the gas-phase protolysis IrF6 + CH3SH → Ir(CH3S)F5 + HF by PBE0-D3(BJ) on a saddle from the learned potential OrbMol-v2 (remark: not checked against measurements; DFT didn't confirm this saddle; strong spin-orbit coupling is left out) -> transition-state electronic energy relative to the separated reactants (quartet path, step 1 of 2) -53.2 kJ/mol
alpha-quartz SiO2 (space group P3221), Tc on Si's site, charge +1, spin 1, about C2 symmetry, nucleus: O with 1 Si at 1.67 Å and 1 Tc at 1.80 Å, 1.8 Å from the atom with the most spin, mean of 2 alike by HSE06 -> atomic p spin population ρ$_p$ (PAW sphere) 0.109 electrons
a-In-Ga-O (cation ratio In:Ga = 1:2), H atom (neighbours Ga at 1.52 Å (which has 3 O); nearest O at 2.35 and 2.57 Å) at an O vacancy holding one H (charge -1; as H on metal; the missing O was bonded to 3 Ga; nearest metals Ga at 2.0 Å, Ga at 2.0 Å, Ga at 2.6 Å, In at 3.2 Å and Ga at 3.3 Å) by HSE06 on r2SCAN geometries (remark: such values missed their lab check, which had only other elements; a learned potential made the glass; metals trap two of the electrons, and in HSE06 such forms are almost never as stable as charge +1) -> C_Q (e²qQ/h) of ²H 0.087 MHz, quadrupolar asymmetry 0.08
unmodified rhodium (111), ordered monolayer of the phosphonic acid C4H11O3P (R-PO(OH)2 → RPO3H* + ½ H2, R = butyl) by BEEF-vdW on rev-vdW-DF2 geometries (remark: not checked against measurements; a small difference, which magnifies errors) -> ΔE$_{rxn}$ per additional molecule for a coverage change from 3.22 to 4.02 nm⁻² (exothermic if negative) -0.7 eV, ΔE$_{rxn}$ per additional molecule for a coverage change from 4.02 to 4.60 nm⁻² (exothermic if negative) -1.5 eV
fragmentation of surface-bound SiH$_3$CH$_3$ into CH$_3$ and SiH$_3$ adsorbates on Si-terminated NbSi$_2$(10$\bar{1}$2) after preadsorption of 16.3 × 10¹⁴ F atoms/cm², periodic surface cell of 1.53 square nanometres by r2SCAN+rVV10//rev-vdW-DF2 (remark: the same calculation in rev-vdW-DF2 missed its lab check on clean surfaces' barriers; the layer has a lower arrangement that the search missed; the surface itself rearranges; the layer rearranges into a higher form than its reference, and a lower one may exist; may include a further rebuilding of the surface; a lower path, on which other bonds change too, may exist; the clean surface was searched harder than the layer; it binds differently on the clean surface) -> ΔE$_a$,app (covered − clean), with gas-phase reference states 4.29 eV
fluorinated wurtzite ZnO (10$\bar{1}$0) surface with an F coverage of 11.9 nm⁻², ligand transfer F* + CH3OH → OCH3* + HF, which hands OCH3 to a top Zn atom (originally bonded to 4 F and 1 O), in-plane supercell area: 1.34 nm2 by r2SCAN+rVV10 (remark: the surface is metastable, as it has a lower form) -> oxygen-zinc distance in the transition-state geometry, for the bond that forms 1.94 Å, hydrogen-fluorine distance in the transition-state geometry, for the bond that forms 0.93 Å, H-O separation at the saddle point (bond broken in the reaction) 2.17 Å, F-Zn interatomic distance at the saddle point, shorter of two bonds the reaction breaks 3.63 Å, F-Zn distance at the transition state, a bond that the reaction breaks, longer of two 4.20 Å, lower bound on the barrier's imaginary frequency along the reaction coordinate at the transition state 325 1/cm
As-doped layered hexagonal Al$_{0.67}$Sc$_{0.33}$N, held flat, with As on 2.08% of anion sites, fully relaxed, single Al$_{32}$Sc$_{16}$N$_{47}$As SQS by PBEsol (remark: not checked against measurements) -> total energy relative to the wurtzite structure 90.6 meV per formula unit
AbA BcB-stacked Janus bilayer MoSSe (S-Mo-Se/Se-Mo-S), 8 GPa out-of-plane compression, bottom-to-top site notation, anions capitalized by rev-vdW-DF2 (remark: not checked against measurements) -> calculated E$_{gap}$ 0.90 eV
neodymium-doped ZrO$_2$, antipolar orthorhombic phase (Pbca), 6.25% of cation sites doped, 1.56% of oxygen sites vacant as compensation, Zr$_{30}$Nd$_2$O$_{63}$ SQS supercell, one configuration, matched to the polar phase's (111) plane at -2% biaxial strain, own lowest-energy orientation by LDA (remark: not checked against measurements) -> energy relative to the polar o-phase (Pca2_1) film -3.9 meV per formula unit
gaseous La(OH)(OiPr)2, name: hydroxodiisopropoxolanthanum by ωB97M-V//ωB97X-D3(BJ) -> La 6s character of the excess-electron orbital in the relaxed anion 47 %, La 5d character of the excess-electron orbital in the relaxed anion 16 %, excess-electron orbital weight outside the occupied free-atom shells (relaxed anion) 36 %, r$_{rms}$ of the extra electron's orbital in the relaxed anion 3.3 Å
reaction TiBr$_4$(gas) + 4 SiH$_3$CH$_3$(gas) ⟶ TiSi$_2$(solid) + 2 SiBr$_2$(gas) + 4 H$_2$(gas) + 4 CH$_4$(gas) by rev-vdW-DF2 (remark: this method missed its lab check, putting depositions too far uphill) -> electronic energy of reaction 1.39 eV, reaction free energy ΔG(T = 200 °C, p$_i$ = 1 bar for each gas) -1.31 eV, reaction free energy ΔG(T = 300 °C, p$_i$ = 1 bar for each gas) -1.86 eV, reaction free energy ΔG(T = 400 °C, p$_i$ = 1 bar for each gas) -2.42 eV
a-In-Ga-O (cation ratio In:Ga = 1:5), H atom (neighbours Ga at 1.72 Å (which has 3 O), In at 1.96 Å (5 O); nearest O at 2.59 and 2.69 Å) at an O vacancy holding one H (charge -1; as H on metal; the missing O was bonded to 1 In and 2 Ga; nearest metals In at 1.9 Å, Ga at 2.0 Å, Ga at 2.8 Å, Ga at 3.5 Å and Ga at 3.6 Å) by r2SCAN (remark: such values missed their lab check, which had only other elements; a learned potential made the glass; it may ionize in a larger cell; metals trap two of the electrons, and in HSE06 such forms are almost never as stable as charge +1) -> C_Q (e²qQ/h) of ²H 0.068 MHz, quadrupolar asymmetry 0.09
amorphous In-Zn oxide (In:Zn = 1:2), Zn atom (bonded to 4 O; 2.46 Å from the defect) at an O vacancy holding one H (charge +1; as H on metal; the missing O was bonded to 4 Zn; nearest metals Zn at 1.9 Å, Zn at 1.9 Å, Zn at 2.0 Å, Zn at 2.5 Å and Zn at 3.5 Å) by r2SCAN (remark: not checked against measurements; a learned potential made the glass; without the cell's charged background, about 0.2 eV higher per unit of positive charge; with the core hole its sign may differ) -> Zn 1s XPS binding energy shift (initial-state approximation) referenced to the mean of all Zn sites in the defect-free film 0.08 eV, initial-state Zn 1s core-level binding energy shift relative to the same atom in the defect-free structure 0.20 eV
bare θ-TaN(0001), ending in Ta, surface Ta atom (bonded to H and 3 N, and to C and Si of the adsorbate; 0.1 Å above the adsorbate-free surface's top heavy atom) beside reacted SiMe3(NMe2) (split into C4H12NSi (on Ta), CH2 (on Ta) and H (on Ta)), θ = 1.12 nm⁻² by r2SCAN ΔSCF on r2SCAN+rVV10 geometries (remark: its lab check passed, but had no case like this; the surface is metastable, as it has a lower form; its calibration, in a metal, may not carry over; other products may be lower) -> E$_B$(Ta 4f7/2) (E$_F$ = 0, calibrated to one experimental line) 22.70 eV
Al$_7$BN$_8$ (space group Cm), Cd dopant on an Al site, atomically ordered alloy, substitution at the 4b Wyckoff site, 4 neighbouring N atoms, average site–N distance 1.90 Å by HSE06 (remark: a charge may not be stable; the host's gap may be too narrow; not checked against measurements) -> (3+/2+) charge transition level above the VBM 0.20 eV, (3+/2+) charge transition level below the CBM 4.84 eV
wurtzite AlN (space group P6$_3$mc), S dopant on a N site adjacent to a Ti dopant on an Al site, charge 0, spin 1, about C3v symmetry, nucleus: N with 3 Al at 1.84 to 1.86 Å and 1 Ti at 2.04 Å, 2.04 Å from the atom with the most spin, mean of 3 alike by HSE06 -> ¹⁴N HFC principal value A$_{ii}$ (lowest in magnitude) -0.11 MHz, intermediate-magnitude principal value of the ¹⁴N hyperfine tensor -2.34 MHz, largest-magnitude principal component of the nitrogen-14 hyperfine interaction -2.95 MHz, part of the ¹⁴N hyperfine constant a$_{iso}$ due to core-electron spin polarization -0.11 MHz
Ge-I, substitutional Bi atom adjacent to a substitutional C atom, approximately trigonal (C_3v) centre, charge q = 0, spin state S = 1/2, lattice constants from experiment by PBEsol on HSE06 geometries -> combined contribution of all bismuth atoms to the net spin magnetisation 0.06 electrons, combined contribution of all carbon atoms to the net spin magnetisation 0.23 electrons, combined contribution of all germanium atoms to the net spin magnetisation 0.71 electrons
Mo$_3$Si (space group Pm$\bar{3}$n), Ar bound to the Mo vacancy by r2SCAN+rVV10 on rescaled r2SCAN geometries (remark: not checked against measurements; the small cell strains the interstitial, raising its energy) -> log10 of the vacancy concentration per host atom required to trap 50% of the Ar at 100 °C -96.6, log10 of the vacancy concentration per host atom required to trap 50% of the Ar at 400 °C -53.7, log10 of the vacancy concentration per host atom required to trap 50% of the Ar at 800 °C -33.8
the reaction CH3CHC* → CH2CHC* + H* on Al-terminated Ni2Al3(10-11) by optB88-vdW//rev-vdW-DF2 (remark: the same calculation in rev-vdW-DF2 missed its lab check) -> energy barrier for the surface reaction from the adsorbed initial state 1.10 eV
Mo (space group Im$\bar{3}$m), W_Mo-N_i pair, periodic simulation cell of 108 sites by r2SCAN -> distance between the tungsten and nitrogen atoms in the most energetically favorable arrangement found 4.85 Å
cyclo[CH(SiCl)CHCHCHCH]* → (Cp)* + SiCl* on the Sc/Si-terminated ScSi(010) surface (axes c < a < b) by harmonic transition-state theory on r2SCAN+rVV10//rev-vdW-DF2 (remark: the same calculation in rev-vdW-DF2 missed its lab check on barriers; the path may rise further; only an estimate, as no saddle converged) -> decadic logarithm of the forward rate coefficient in s⁻¹ at 200 °C 9.0, decadic logarithm of the forward rate coefficient in s⁻¹ at 300 °C 9.4, decadic logarithm of the forward rate coefficient in s⁻¹ at 400 °C 9.7
alpha-Al$_2$O$_3$ (space group R$\bar{3}$c), C dopant on an Al site adjacent to a C dopant on an O site, charge 0, spin 1/2, about C1 symmetry, nucleus: Al with 5 O at 1.83 to 1.98 Å and 1 C at 2.23 Å, 2.23 Å from the atom with the most spin by r2SCAN on HSE06 geometries (remark: the isotropic part lacks core polarization) -> ²⁷Al isotropic hyperfine coupling constant 18.7 MHz, ²⁷Al anisotropic hyperfine constant b (A∥ = a + 2b) 4.55 MHz
Si (space group Fd$\bar{3}$m), Ni substituting for Si at the 90° Shockley partial, Burgers vector 1/6⟨112⟩, line along ⟨110⟩, glide plane (111), core structure: glide set, with the single-period reconstruction, one defect per 15.4 Å of line by HSE06 on r2SCAN geometries (remark: not checked against measurements) -> most stable charge state at the dislocation core with the Fermi level at mid-gap 0.00 e, equilibrium charge state q in the bulk for E$_F$ = E$_{VBM}$ + E$_g$/2 -1 e, core-site defect level (0/-1) above bulk E$_v$ 0.72 eV, (+1/0) transition level above the bulk valence band maximum for the defect in bulk material 0.12 eV, (0/-1) transition level above the bulk valence band maximum for the defect in bulk material 0.57 eV, (-1/-2) transition level above the bulk valence band maximum for the defect in bulk material 1.09 eV
unsupported 6-cation-layer Hf$_{0.5}$Zr$_{0.5}$O$_2$ (101) slab cleaved from the tetragonal P42/nmc phase, indexed on a 3.6 × 3.6 × 5.2 Å cell, Hf and Zr in alternate planes, with 2 H2O taken up on each face, doped with 1 Ge for Hf per 45 Å² cell, dopants in the second cation layer at the face with the higher vacuum level before doping by r2SCAN+rVV10 (remark: this method missed its lab check) -> Ge dopant segregation energy referenced to the mid-film position, negative for favorable segregation -0.266 eV per Ge